{"formula": "alpha-quartz SiO2", "sg": "P3221", "case": "N on O's site next to N on O's site, charge -1, spin 1/2, about C1 symmetry, nucleus: Si with 1 N at 1.63 Å and 3 O at 1.64 to 1.65 Å, 3.56 Å from the atom with the most spin", "xc": "HSE06", "remark": "HSE06, which gave the structure, may spread the hole too far", "spin-up minus spin-down electron count in the atom's Voronoi cell [electrons]": 0.008, "local s-channel spin population (PAW-sphere projection) [electrons]": -0.001, "integrated p spin density inside the atomic PAW sphere [electrons]": 0.001, "atomic d spin population ρd (PAW sphere) [electrons]": 0.006}
{"formula": "4H-silicon carbide", "case": "iron dopant on a silicon site, 4H polytype, charge 0, spin 2, on the hexagonal site of Si, about Cs symmetry, nucleus: Si with 4 C at 1.86 to 1.89 Å, 3.09 Å from the atom with the most spin, the lower in isotropic coupling's size of 2 such", "xc": "HSE06", "spin-up minus spin-down electron count in the atom's Voronoi cell [electrons]": 0.021, "local s-channel spin population (PAW-sphere projection) [electrons]": 0.002, "integrated p spin density inside the atomic PAW sphere [electrons]": 0.007, "atomic d spin population ρd (PAW sphere) [electrons]": 0.005}
{"formula": "diamond cubic Si", "sg": "Fd-3m", "case": "Ag on Si's site next to interstitial H, charge -1, spin 1/2, about Cs symmetry, nucleus: Si with 4 Si at 2.36 to 2.37 Å, 2.36 Å from the atom with the most spin, mean of 2 alike", "xc": "PBEsol on HSE06 geometries", "remark": "not fully relaxed", "spin-up minus spin-down electron count in the atom's Voronoi cell [electrons]": 0.039}
{"formula": "monoclinic hafnium oxide", "case": "molybdenum interstitial, charge +2, spin 1, about Ci symmetry, nucleus: Mo with 6 O at 2.05 to 2.37 Å and 2 Hf at 2.56 Å, part of the defect and with the most spin", "xc": "PBEsol on HSE06 geometries", "remark": "the ground state is unsure", "spin-up minus spin-down electron count in the atom's Voronoi cell [electrons]": 1.426}